First-principles data

Q: What does PET-MAD-S 1.6 (machine-learned potential) give for In2Al3P4As (R3m)?
A: The G_H is 37.37 GPa, the isotropic Young's modulus in the Voigt–Reuss–Hill (VRH) scheme is 95.28 GPa, the C11 is 127.3 GPa, the C12 is 46.12 GPa, the C13 is 36.74 GPa and the C33 is 141.0 GPa.